First-principles data

formula; symmetry; case; functional; remark; result
TiNbAl6; Cmmm, orthorhombic; -; OFR2; -; density of states within about 0.4 eV of the Fermi level 0.323 states/eV per atom
SnGe5; P21/m, monoclinic; -; v2-sregTM; -; density of states within about 0.4 eV of the Fermi level 0.053 states/eV per atom
TiSn2NbSe8; P3m1, trigonal; -2% biaxial strain in the (0001) plane; OFR2; -; density of states within about 0.4 eV of the Fermi level 0.290 states/eV per atom
ordered Mo0.5W0.5RuNi2Si5; C2, monoclinic; -; DFT (PBEsol); -; density of states within about 0.4 eV of the Fermi level 0.380 states/eV per atom
ScBi; R-3m; on the lattice of AmBi; vdW-DF2; -; density of states within about 0.4 eV of the Fermi level 0.501 states/eV per atom
ordered SrHf0.5Zr0.5P2; P2/m, monoclinic; P2/m order with 46% unlike pairs; r2SCAN meta-GGA; -; density of states within about 0.4 eV of the Fermi level 0.118 states/eV per atom
Ba2Os3O8; C2/m, monoclinic; -; MS-B86bl; -; density of states within about 0.4 eV of the Fermi level 0.569 states/eV per atom
PuRuB4; Cmmm, orthorhombic; +1% uniaxial strain along [010]; DFT (PBEsol); not the ground state; "density of states within about 0.4 eV of the Fermi level 0.872 states/eV per atom; spin polarisation near the Fermi level 69.24 %; largest spin moment on one atom 4.131 μB; energy relative to the unstrained cell 1.506 meV/atom; uniaxial stress, positive in tension 4.672 GPa"
La2Cu2O5; Pbam, orthorhombic; +0.8% biaxial strain in the (100) plane; r2SCAN meta-GGA; -; "density of states within about 0.4 eV of the Fermi level 0.237 states/eV per atom; energy relative to the unstrained cell 0.928 meV/atom; mean in-plane stress, positive in tension 1.531 GPa"
Zr4Co3NiSi4; Pm, monoclinic; +1.5% shear strain between [010] and [001]; r2SCAN meta-GGA; -; "density of states within about 0.4 eV of the Fermi level 0.651 states/eV per atom; energy relative to the unstrained cell 1.322 meV/atom; shear stress 1.917 GPa"
RuSn2; I4/mcm, tetragonal; -; vdW-DF-cx; -; density of states within about 0.4 eV of the Fermi level 0.683 states/eV per atom
ordered Mg1.5Zn0.25Cd0.25RhSi; Cm, monoclinic; -; DFT-LDA; -; density of states within about 0.4 eV of the Fermi level 0.248 states/eV per atom
Ni2SbAsO8; Imm2, orthorhombic; -; mBEEF; -; "density of states within about 0.4 eV of the Fermi level 0.113 states/eV per atom; spin polarisation near the Fermi level 97.10 %; largest spin moment on one atom 1.048 μB"
TiWRu3Co2Ni; I212121, orthorhombic; -; r2SCAN meta-GGA; -; density of states within about 0.4 eV of the Fermi level 0.926 states/eV per atom
ordered PtS0.75Se0.75Te0.5; Cm, monoclinic; +3.6% shear strain between [100] and [010]; rev-vdW-DF2; -; "density of states within about 0.4 eV of the Fermi level 0.360 states/eV per atom; energy relative to the unstrained cell 4.127 meV/atom; shear stress 1.765 GPa"
ordered ZrNb2MoSi1.5Ge0.5; C2, monoclinic; -; r2SCAN meta-GGA; -; density of states within about 0.4 eV of the Fermi level 0.679 states/eV per atom
Ba2SrAl2SnS9; P-3m1; -; DFT (PBEsol); -; density of states within about 0.4 eV of the Fermi level 0.530 states/eV per atom
VZn7; Fm-3m, cubic; -; r2SCAN meta-GGA; -; density of states within about 0.4 eV of the Fermi level 0.319 states/eV per atom
C20H16Br4InS8Se8; P-1, triclinic; -; rVV10; -; density of states within about 0.4 eV of the Fermi level 0.070 states/eV per atom
ordered V3Sn0.5Si0.25Ge0.25; Fm-3, cubic; on the lattice of V12Mo2SiGe; DFT (PBEsol); -; density of states within about 0.4 eV of the Fermi level 1.210 states/eV per atom
SrCoPdO6; P-31m, trigonal; +2% uniaxial strain along [0001], other dimensions held; DFT (PBEsol); doubtful: a missing or small moment may come from starting with too little spin, or none; "density of states within about 0.4 eV of the Fermi level 0.690 states/eV per atom; spin polarisation near the Fermi level -20.30 %"
ordered Hf0.25Zr0.75S0.25Te1.75; P3m1, trigonal; at 3 GPa; HSE06+D3(BJ); -; density of states within about 0.4 eV of the Fermi level 0.200 states/eV per atom
MgZrIrCo; F-43m, cubic; -; r2SCAN meta-GGA; -; density of states within about 0.4 eV of the Fermi level 0.405 states/eV per atom
WOs3P6Sb2; Cm, monoclinic; on the lattice of WMo3P6Sb2; WC; -; density of states within about 0.4 eV of the Fermi level 0.472 states/eV per atom